Calculated properties

14H-silicon carbide (+0.8% uniaxial strain parallel to [1$\bar{1}$00]) was studied in GFN1-xTB (tight binding) (remark: doubtful), where its conduction-band effective mass equals 0.62 mₑ. When unstrained SiC (α, P63mc) is measured, the electron mass is 0.6 m_e (averaged effective mass).
BaPbTi2O6 [P4/mmm] was studied in rSCAN (remark: doubtful), where its conduction-band effective mass equals 0.68 mₑ.